We ran r2SCAN on a neutral vacant oxygen site in HgWO4 (mercuric tungstate) (C2/c) and found that its ΔM_tot per vacancy is 0.00 Bohr magnetons.